bare Ru(0001), HfCl4 adsorbed on a full inhibitor layer of imidazole (bound by imidazole → C3H3N2* + ½ H2; 4.4 per nm²), 1.57 nm² cell by r2SCAN+rVV10 (remark: not checked against measurements) -> non-dissociative adsorption energy (negative if bound) -1.62 eV
a-Al2O3 slab with 7.2 surface OH per nm², reaction [C6H5N]H* + MoO2(acac)2 → [C6H5N]MoO2(acac)* + Hacac (MoO2(acac)2 = bis(acetylacetonato)dioxomolybdenum) at a full inhibitor layer of aniline (bound by aniline + OH* → C6H6N* + H2O; 4.5 per nm²), at a gas pressure of 10 Pa, in a 1.11 nm² simulation cell by transition-state theory on r2SCAN+rVV10 (remark: not checked against measurements; crowded by its periodic images; from a constrained structure, not a true saddle; one patch of a glass that a learned potential made; the slab has a lower form; with estimated vibrations) -> Arrhenius Ea of the reaction from the adsorbed state at 250 °C 4.66 eV, log10 of the attempt frequency for reaction from the adsorbed state in s⁻¹ at 250 °C 10.2, log10 of the forward rate constant from the adsorbed state (s⁻¹) at 250 °C -34.7
W(110) (clean surface), dimethylbis(methylcyclopentadienyl)hafnium adsorbed on a full inhibitor layer of acetylacetone (enol) (bound by Hacac → C5H7O2* + ½ H2; 2.7 per nm²), less one molecule per cell,, 1.48 nm² supercell by optB88-vdW//r2SCAN+rVV10 (remark: not checked against measurements) -> non-dissociative adsorption energy (negative if bound) -1.22 eV
amorphous SiO2 with 4.1 OH per nm², carrying the product of O-H* + Ru(EtCp)(NC4H4) → O-Ru(EtCp)* + pyrrole, H2 adsorbed, 1.45 nm² cell by r2SCAN+rVV10 (remark: one patch of a glass that a learned potential made; the precursor's own reaction is doubtful; the slab has a lower form) -> supercell dipole moment change due to adsorption, positive when the positive end points to the vacuum 0.15 e Å, ΔE_ZPE of adsorption 0.15 eV, molar entropy of adsorption (harmonic) at 250 °C and 1 bar -119 J/(mol K)
a-HfO2 slab with 6.7 surface OH per nm², (cyclopentadienyl)trimethoxohafnium adsorbed on a full inhibitor layer of acetylacetone (enol) (bound by Hacac + OH* → C5H7O2* + H2O; 3.3 per nm²), less one molecule per cell,, 1.19 nm² supercell by ωB97M-V//r2SCAN+rVV10 (remark: not checked against measurements; one patch of a glass that a learned potential made) -> non-dissociative adsorption energy (negative if bound) -1.01 eV
Si(100)-(2×1), with one NH2 and one H on each dimer, and every NH2 on the same side of the row, reaction Si-H* + HfCl4 → Si-HfCl3* + HCl, 1.18 nm² cell, gas at 10 Pa by transition-state theory on HSE06-D3(BJ)//r2SCAN+rVV10 (remark: r2SCAN+rVV10 missed its lab check on sticking probabilities; with estimated vibrations) -> log10 of the net rate per site in s⁻¹ at 150 °C, for this reaction in the absence of competing ones -12.2, log10 of the net rate per site in s⁻¹ at 250 °C, for this reaction in the absence of competing ones -7.1, log10 of the net rate per site in s⁻¹ at 350 °C, for this reaction in the absence of competing ones -3.7, log10 of the net rate per site in s⁻¹ at 450 °C, for this reaction in the absence of competing ones -2.4
distorted cubic TaN(100), bare, MoCl5 adsorbed on a full inhibitor layer of pyridine (bound by pyridine → C5H4N* + ½ H2; 5.2 per nm²), 1.54 nm² supercell by r2SCAN+rVV10 (remark: not checked against measurements; the adsorbed precursor is ionized, so this holds only at about one per cell; the ideal slab's distortion is peculiar to this cell; the reference layer relaxed to a lower form) -> non-dissociative adsorption energy (negative if bound) -2.57 eV
Cu(111) (clean surface), reaction Ta(NMe2)5 → C10H29N5Ta* + H* (by C-H scission; Ta(NMe2)5 = pentakis(dimethylamido)tantalum) at a full inhibitor layer of aniline (bound by aniline → C6H6N* + ½ H2; 5.4 per nm²), less one molecule per cell,, 1.48 nm² supercell by rev-vdW-DF2//r2SCAN+rVV10 (remark: not checked against measurements; from a constrained structure, not a true saddle) -> ETS − E(separated reactants) 3.24 eV, Ea from the adsorbed state 3.82 eV, change in transition-state energy due to the inhibitor (inhibited − uninhibited, most favorable site on each) 3.58 eV
Co(0001) (clean surface), reaction Mo(NtBu)2(NMe2)2 → Mo(NtBu)2(NMe2)* + NMe2* (Mo(NtBu)2(NMe2)2 = bis(tert-butylimido)bis(dimethylamido)molybdenum), 1.47 nm² supercell by optB88-vdW//r2SCAN+rVV10 (remark: not checked against measurements) -> final-state energy with products adsorbed, relative to reactants at infinite separation -3.21 eV
wurtzite CoO(0001) with 5.7 bridging OH per nm² (a model of cobalt's native oxide) versus amorphous SiO2 with 4.1 OH per nm², initial uptake of bis(tert-butylimido)bis(dimethylamido)molybdenum with no inhibitor, precursor at 10 Pa by transition-state theory on optB88-vdW//r2SCAN+rVV10 (no better than guessing on published processes) (remark: r2SCAN+rVV10 missed its lab check on sticking probabilities; first steps on ideal surfaces, not a film's selectivity; one patch of a glass that a learned potential made; the slab has a lower form; this approach missed its lab check on selectivity; this method nearly closes the oxide's gap; uptake on SiO2 may be too high) -> log10(rate on oxidised Co / rate on SiO2) at 150 °C 0.0, log10(rate on oxidised Co / rate on SiO2) at 250 °C 0.0, log10(rate on oxidised Co / rate on SiO2) at 350 °C 0.0
NiAl(110) (clean surface), reaction MoO2Cl2 → MoOCl2* + O* at a full inhibitor layer of butanethiol (bound by BuSH → C4H9S* + ½ H2; 6.5 per nm²), less one molecule per cell,, at a gas pressure of 10 Pa, in a 0.92 nm² simulation cell by transition-state theory on r2SCAN+rVV10 (remark: not checked against measurements; from a constrained structure, not a true saddle; the adsorbed precursor is ionized, so this holds only at about one per cell; the inhibitors move aside, over an unknown barrier; the rate leaves out the wait in a deeper state, so may be far too fast; the reference layer relaxed to a lower form; the top may be a constrained point on the way into the layer; with estimated vibrations) -> log10 of the net rate per site in s⁻¹ at 250 °C, for this reaction in the absence of competing ones -1.6, log10 of the net rate per site in s⁻¹ at 400 °C, for this reaction in the absence of competing ones -1.3, log10 of the net rate per site in s⁻¹ at 550 °C, for this reaction in the absence of competing ones -1.1
TiN(100) (clean surface), reaction [C2H6N]* + Mo(CO)6 → [C2H6N]Mo(CO)5* + CO at a full inhibitor layer of bis(dimethylamino)dimethylsilane (bound by SiMe2(NMe2)2 → SiC4H12N* + C2H6N*; 1.1 per nm²), at a gas pressure of 10 Pa, in a 1.78 nm² simulation cell by transition-state theory on r2SCAN+rVV10 (remark: not checked against measurements; an unconfirmed saddle; other bonds change too; with estimated vibrations) -> log10 of the net rate per site in s⁻¹ at 150 °C, for this reaction in the absence of competing ones -19.5, log10 of the net rate per site in s⁻¹ at 250 °C, for this reaction in the absence of competing ones -16.3, log10 of the net rate per site in s⁻¹ at 350 °C, for this reaction in the absence of competing ones -14.1
amorphous WO3 with 4.1 OH per nm² (a model of tungsten's native oxide), carrying the product of O-H* + Mo(cht)(CO)3 → O-Mo(CO)3(cht·H)*, reaction Mo(CO)3(cht·H)* + H2 → MoH(CO)3* + cht·H2, 1.46 nm² supercell by HSE06-D3(BJ)//r2SCAN+rVV10 (remark: not checked against measurements; a higher saddle may lie on the way; one patch of a glass that a learned potential made; the precursor's own reaction is doubtful) -> Ea from the adsorbed state 1.20 eV, ETS − E(separated reactants) 1.07 eV
disordered RuO2 layer on Ru(0001), with 3.8 OH per nm² (a model of ruthenium's native oxide), carrying the product of O-H* + Ru(tmm)(CO)3 → O-Ru(CO)3(tmm·H)*, reaction Ru(CO)3(tmm·H)* + H2 → RuH(CO)3(tmm·H)* + H* (with that H on an atom that held the fragment), 1.57 nm² supercell by r2SCAN+rVV10 (remark: not checked against measurements; one patch of a glass that a learned potential made; the reference surface relaxed to a lower form) -> Ea from the adsorbed state 1.42 eV, ETS − E(separated reactants) 1.30 eV, final-state energy with products adsorbed, relative to reactants at infinite separation 0.42 eV
Mo(110) (clean surface), reaction Si(OH)(OtBu)3 → Si(OH)(OtBu)2* + OtBu* (Si(OH)(OtBu)3 = tris(tert-butoxy)(hydroxy)silane) at a full inhibitor layer of aniline (bound by aniline → C6H6N* + ½ H2; 2.6 per nm²), at a gas pressure of 10 Pa, in a 1.54 nm² simulation cell by transition-state theory on rev-vdW-DF2//r2SCAN+rVV10 (remark: not checked against measurements; from a constrained structure, not a true saddle; with estimated vibrations) -> log10 of the forward rate constant from the adsorbed state (s⁻¹) at 250 °C -35.2
bare (001) surface of tetragonal β-Mo2N-type W2N, MoCl5 adsorbed, 1.46 nm² supercell by transition-state theory on optB88-vdW//r2SCAN+rVV10 (remark: not checked against measurements; its electronic state is in doubt; the slab has a lower form) -> Arrhenius desorption activation energy of the intact molecule at 250 °C 7.01 eV, log10 of the rate coefficient for molecular desorption in s⁻¹ at 150 °C -63.8, log10 of the rate coefficient for molecular desorption in s⁻¹ at 250 °C -47.9, log10 of the rate coefficient for molecular desorption in s⁻¹ at 350 °C -37.0, log10 of the rate coefficient for molecular desorption in s⁻¹ at 450 °C -29.2
clean (111) face of CoSi2 exposing a Si-Co-Si triple layer, reaction C4H9S* → C4H8 + SH* at a full inhibitor layer of butanethiol (bound by BuSH → C4H9S* + H*; 3.6 per nm²), 1.10 nm² supercell by RPBE//r2SCAN+rVV10 (remark: r2SCAN+rVV10 missed its lab check on layers' densities and losses; a higher saddle may lie on the way; a structure isn't fully relaxed) -> activation energy 1.39 eV
Pt(111) (clean surface), reaction Ru(tmm)(CO)3 → Ru(tmm)(CO)2* + CO* (Ru(tmm)(CO)3 = tricarbonyl(trimethylenemethane)ruthenium) at a full inhibitor layer of 3-hexyne (bound by hexyne → C6H9* + ½ H2; 3.0 per nm²), less one molecule per cell,, 1.67 nm² supercell by r2SCAN+rVV10 -> qB(reacting Pt, TS) from Bader charge analysis 0.08 e, qB(reacting Ru, TS) from Bader charge analysis 0.73 e, qB(reacting C, TS) from Bader charge analysis 1.01 e
rutile SnO2(110) with 4.7 nm⁻² terminal OH and 4.7 nm⁻² bridging OH, bis(ethylcyclopentadienyl)ruthenium adsorbed on a full inhibitor layer of (dimethylamino)trimethylsilane (bound by SiMe3(NMe2) + H* → SiC3H9* + C2H7N; 2.3 per nm²), less one molecule per cell,, 1.29 nm² supercell by rev-vdW-DF2//r2SCAN+rVV10 (remark: not checked against measurements; sensitive to the slab's thickness) -> non-dissociative adsorption energy (negative if bound) -0.91 eV
a-MoO3 surface (4.1 OH nm⁻²) representing the native oxide of molybdenum, MoCl5 adsorbed on a full inhibitor layer of bis(dimethylamino)dimethylsilane (bound by SiMe2(NMe2)2 + H* → SiC4H12N* + C2H7N; 2.0 per nm²), 1.46 nm² supercell by rev-vdW-DF2//r2SCAN+rVV10 (remark: not checked against measurements; a structure isn't fully relaxed; one patch of a glass that a learned potential made) -> non-dissociative adsorption energy (negative if bound) -0.73 eV
AlN(0001), with NH2 on three in four of the top Al atoms and NH3 on the rest, carrying the product of Mo(cht)(CO)3 → Mo(cht)(CO)2* + CO, reaction Mo(cht)(CO)2* + H2 → MoH(CO)2(cht·H)* (and then MoC9H10O2 leaves to the gas), at a gas pressure of 10 Pa, in a 1.00 nm² simulation cell by transition-state theory on ωB97M-V//r2SCAN+rVV10 (remark: not checked against measurements; an upper limit; the polar slab has an unscreened field) -> log10 of the net rate per site in s⁻¹ at 150 °C, for this reaction in the absence of competing ones -17.5, log10 of the net rate per site in s⁻¹ at 250 °C, for this reaction in the absence of competing ones -13.4, log10 of the net rate per site in s⁻¹ at 350 °C, for this reaction in the absence of competing ones -10.7, log10 of the net rate per site in s⁻¹ at 450 °C, for this reaction in the absence of competing ones -8.7
NH2/NH-terminated a-Si3N4 (4.3 and 4.3 groups/nm², respectively) following N–H* + WF6(g) → N–WF5* + HF(g), reaction WF5* + H2 → WHF4* + HF, 1.16 nm² supercell by r2SCAN+rVV10 (remark: not checked against measurements; its edge-sharing tetrahedra may be unusually reactive; one patch of a glass that a learned potential made; the precursor's own reaction is doubtful; the slab has a lower form) -> Ea from the adsorbed state 1.23 eV, ETS − E(separated reactants) 1.13 eV, final-state energy with products adsorbed, relative to reactants at infinite separation 0.86 eV, overall reaction energy, separated reactants to separated products (annealed surface) 1.19 eV, product desorption energy 0.67 eV